r2SCAN + spin-orbit coupling gives n-type carriers in Bi3FO4 (R-3m) a Seebeck coefficient at 600 K and a carrier concentration of 1e+18 cm⁻³ of -736 μV K⁻¹, a Seebeck coefficient at 600 K and a carrier concentration of 1e+19 cm⁻³ of -537 μV K⁻¹, a Seebeck coefficient at 600 K and a carrier concentration of 1e+20 cm⁻³ of -340 μV K⁻¹ and a Seebeck coefficient at 600 K and a carrier concentration of 1e+21 cm⁻³ of -150 μV K⁻¹.
HSE06 + spin-orbit coupling predicts that n-type carriers in As7Ga8P (F-43m) has a Seebeck coefficient at 600 K and a carrier concentration of 1e+18 cm⁻³ of -283 μV K⁻¹, a Seebeck coefficient at 600 K and a carrier concentration of 1e+19 cm⁻³ of -154 μV K⁻¹ and a Seebeck coefficient at 600 K and a carrier concentration of 1e+20 cm⁻³ of -142 μV K⁻¹.
r2SCAN + spin-orbit coupling gives n-type carriers in bismuth indium selenide Bi3InSe6 (R3m) (remark: The undoped crystal's own electrons and holes change the coefficient by 10 μV/K or more up to 10¹⁹ per cm³ at 600 K and up to 10¹⁹ at 900 K, and the second set's often at heavier doping and lower temperature too. Those values hang on the gap, and on giving electrons and holes the same relaxation time. r2SCAN usually makes a gap too narrow. HSE06 gives these bands a gap of 0.30 eV) a Seebeck coefficient at 600 K and a carrier concentration of 1e+18 cm⁻³ of -168 μV K⁻¹, a Seebeck coefficient at 600 K and a carrier concentration of 1e+19 cm⁻³ of -192 μV K⁻¹ and a Seebeck coefficient at 600 K and a carrier concentration of 1e+20 cm⁻³ of -60 μV K⁻¹.
HSE06 gives positive charge carriers (holes) in terbium magnesium germanide Tb2MgGe2 (P4/mbm) a Seebeck coefficient at 600 K and a carrier concentration of 1e+18 cm⁻³ of 4 μV K⁻¹, a Seebeck coefficient at 600 K and a carrier concentration of 1e+19 cm⁻³ of 4 μV K⁻¹, a Seebeck coefficient at 600 K and a carrier concentration of 1e+20 cm⁻³ of 4 μV K⁻¹ and a Seebeck coefficient at 600 K and a carrier concentration of 1e+21 cm⁻³ of 2 μV K⁻¹.